Calculated properties

Calculations on C9H9F3N2O3S (P21) with r2SCAN+rVV10 yield an E_f of -0.53 eV per atom.
Calculations on PaTlKCl₆ (P3̄1c, #163) with r2SCAN+rVV10 yield an E_f of -2.06 eV per atom.
Calculations on SiBiP (P3m1, #156) with r2SCAN+rVV10 yield an E_f of -0.07 eV per atom.
With DFT (r2SCAN), we obtain for Cu3Se2 (R32) an E_f of -0.15 eV per atom. In experiments on Cu3Se2 (P-421m), the formation enthalpy is -96.8 kJ/mol (298.15 K, mean of direct synthesis calorimetry and electrochemical cell results).